Calculated properties

defect chalcopyrite ZnGa2Se4 (I-4), neutral Ga vacancy; r²SCAN+rVV10; change of the net moment by a vacancy: 1 μB
TlY3N2 (thallium yttrium nitride) (P63/mmc), neutral N vacancy; r2SCAN meta-GGA; change of the net moment by a vacancy: 0.00 μB
MgV2O4 (magnesium vanadium oxide) (I41/a), neutral vanadium vacancy; r²SCAN+U; change of the net moment by a vacancy: 1 μB
HfZr5N3 (hafnium zirconium nitride) (Cmmm), neutral N vacancy; r2SCAN meta-GGA; change of the net moment by a vacancy: 0.00 μB
Sc2Zr3N4 (scandium zirconium nitride) (C2/m), neutral N vacancy; r2SCAN meta-GGA; change of the net moment by a vacancy: 0.00 μB
MnSiO3 (C2/c), neutral Mn vacancy; r²SCAN+U; change of the net moment by a vacancy: 3 μB
Ni31Si12 (nickel silicide) (P321), neutral Ni vacancy; r2SCAN meta-GGA; change of the net moment by a vacancy: 0.00 μB
Sc3AgS (scandium silver sulfide) (Pnma), neutral Ag vacancy; r2SCAN meta-GGA; change of the net moment by a vacancy: 0.00 μB
FeTeSe (P213), neutral Se vacancy; r2SCAN meta-GGA; change of the net moment by a vacancy: 0.29 μB
ZnBe3Se4 (zinc beryllium selenide) (I-42m), neutral Se vacancy; r2SCAN meta-GGA; change of the net moment by a vacancy: 0.00 μB
Hg3In2Se6 (mercury indium selenide) (R3), neutral Se vacancy; r²SCAN+rVV10; change of the net moment by a vacancy: 0.00 μB
Cd5Se4S (Cmc21), neutral Cd vacancy; r²SCAN+rVV10; change of the net moment by a vacancy: 0.00 μB
LaSbS3 (P21/c), neutral S vacancy; r²SCAN+rVV10; change of the net moment by a vacancy: 0.00 μB
2H-ScCuO2, neutral O vacancy; r2SCAN meta-GGA; change of the net moment by a vacancy: 0.00 μB
Mg3Hg2Se5 (magnesium mercury selenide) (Imm2), neutral Se vacancy; r²SCAN+rVV10; change of the net moment by a vacancy: 0.00 μB
BiGaO3 (bismuth gallium oxide) (R3c), neutral O vacancy; r²SCAN+rVV10; change of the net moment by a vacancy: 0.00 μB